First-principles data

1. BaMgZn2Al2 [P-3m1, trigonal]: r2SCAN+D3(BJ)+SOC density of states within about 0.4 eV of the Fermi energy 0.429 states/eV per atom
2. Pt4SSe5Te2 [Pm, monoclinic], neutral vacancy on the Te sublattice (V_Te) (site 2 of 2), 24-atom simulation cell: rev-vdW-DF2 density of states within about 0.4 eV of the Fermi energy 0.360 states/eV per atom
3. RuCuCo2Al4 [I4/mmm]: HSE density of states within about 0.4 eV of the Fermi energy 0.199 states/eV per atom
4. Fe8NiGa3 [P1, triclinic], dopants close together: optB88-vdW density of states within about 0.4 eV of the Fermi energy 0.786 states/eV per atom, spin polarization near EF -36.70 %, total magnetic moment per cell 36.73 μ_B, largest atomic spin magnetic moment 2.479 μ_B
5. Fe3Pt5Co2 [P2/m, monoclinic]: BEEF-vdW density of states within about 0.4 eV of the Fermi energy 0.903 states/eV per atom, spin polarization near EF -56.48 %, largest atomic spin magnetic moment 3.071 μ_B
6. Ti2Pt2NiCuAl2 [P-4m2], Ag substituting for Ni, 1 in 4: HSE density of states within about 0.4 eV of the Fermi energy 0.373 states/eV per atom
7. Ta2NbIr [P42/mmc], Ag substituting for Ir, 1 in 8: v2-sregTM density of states within about 0.4 eV of the Fermi energy 0.712 states/eV per atom
8. Au4Ag3CdIn [Cm, monoclinic]: HSE density of states within about 0.4 eV of the Fermi energy 0.262 states/eV per atom
9. Cu2HgGeSe2Te2 [Fmm2, orthorhombic], neutral vacancy on the Ge sublattice (V_Ge), 32-atom simulation cell: GGA-PBEsol density of states within about 0.4 eV of the Fermi energy 0.454 states/eV per atom
10. Sc4SbTe3 [Cmmm], neutral Sc vacancy (next to 1 Sb and 5 Te), 32-atom cell: r²SCAN density of states within about 0.4 eV of the Fermi energy 0.599 states/eV per atom
11. WMnPd14 [P4/mmm, tetragonal], neutral antisite W on the Pd sublattice (W_Pd) (site 3 of 5), 32-atom simulation cell: r2SCAN+rVV10 density of states within about 0.4 eV of the Fermi energy 0.778 states/eV per atom, spin polarization near EF 0.44 %, total magnetic moment per cell 8.364 μ_B, largest atomic spin magnetic moment 4.225 μ_B
12. Zr6CN5 [C2/m, monoclinic], substitutional As on the N site (As_N) (site 2 of 3), 20% As doping: revTPSS density of states within about 0.4 eV of the Fermi energy 0.293 states/eV per atom
13. NbSn4S8Se2 [P-3m1, trigonal], substitutional Bi on the Sn site (Bi_Sn) (next to 3 S and 3 Se), 1-in-16 replacement: SG4 density of states within about 0.4 eV of the Fermi energy 0.221 states/eV per atom
14. YNi4As2 [P42/mnm]: GGA-PBEsol density of states within about 0.4 eV of the Fermi energy 0.750 states/eV per atom
15. Ir5In2Sn5 [I4mm, tetragonal], substitutional Ge on the In site (Ge_In), 1-in-6 replacement: HSE (remark: doubtful: the average over energy may be far from the value at the Fermi level itself, and can even change the other way) density of states within about 0.4 eV of the Fermi energy 0.326 states/eV per atom
16. Zr2ZnGa3 [R-3m], neutral Zn-on-Ga antisite, 24-atom cell: r²SCAN density of states within about 0.4 eV of the Fermi energy 0.479 states/eV per atom
17. ZrNb2N3 [R32, rhombohedral], neutral vacancy on the Nb sublattice (V_Nb) (site 1 of 2), 48-atom simulation cell: GGA-PBEsol density of states within about 0.4 eV of the Fermi energy 0.357 states/eV per atom
18. Ti6CoS2 [P31m, trigonal], neutral antisite Co on the Ti sublattice (Co_Ti) (11-fold site), 27-atom simulation cell: r²SCAN density of states within about 0.4 eV of the Fermi energy 0.748 states/eV per atom
19. CaScPt2Al [I-4m2, tetragonal], neutral antisite Al on the Ca sublattice (Al_Ca), 25-atom simulation cell: SOGGA density of states within about 0.4 eV of the Fermi energy 0.531 states/eV per atom
20. NiTl6 [P4/mmm]: DFT-LDA density of states within about 0.4 eV of the Fermi energy 0.534 states/eV per atom
21. PtPd3Bi8 [R-3, rhombohedral]: r2SCAN+SOC density of states within about 0.4 eV of the Fermi energy 0.442 states/eV per atom
22. NbRhNi2 [P4/mmm, tetragonal]: r²SCAN density of states within about 0.4 eV of the Fermi energy 0.605 states/eV per atom
23. HfRh6Si4 [P-6m2, hexagonal], substitutional Co on the Rh site (Co_Rh) (5-fold site), 1-in-18 replacement: r2SCAN+rVV10 density of states within about 0.4 eV of the Fermi energy 0.394 states/eV per atom
24. AgTeF6 [P-31c, trigonal], substitutional Se on the Te site (Se_Te), 1-in-4 replacement: HSE density of states within about 0.4 eV of the Fermi energy 0.162 states/eV per atom